Simulation summary

Within r2SCAN, the (010) surface of CeCu4Ga in Cmmm is found to have a surface energy of 1.2 J/m².